Formula	Case	Method	Remark	Average Cl–Ge ICOHP of added Cl bonded to 1 Ge [eV]	Mean Cl-Ge bond order (ICOBI) for added Cl bonded to 1 Ge
partially Cl-substituted Ge(100)-(2×1):H (one H per dimer atom, 0.8 H nm⁻² exchanged for Cl)	1.28 nm² cell	r²SCAN+rVV10	from a provisional projection	-6.02	0.85